Formula; Symmetry; System; Functional; Remark; Result
wolframite nickel tungsten oxide; -; -3% biaxial strain in the (100) plane; GGA-PBEsol; not the ground state; magnetization M 0.3 μB/atom
BiGa2Rh4Nb4Sb; I-4; -; HSEsol; -; "calculated direct gap E_g,dir 0.975 eV; hole conductivity effective mass (directional harmonic mean) 0.432 m₀; shear modulus (VRH average) 76.21 GPa; Young's modulus E in the Hill approximation 201.4 GPa; single-crystal elastic constant C11 276.7 GPa; single-crystal elastic constant C12 145.0 GPa"
Ga2AlLaO6; R-3; -; GGA-PBEsol; -; B_0 152 GPa
InCu2Mg3; P4/mmm; -; PET-MAD-S 1.6 (machine-learned potential); -; atomic volume 18 Å^3/atom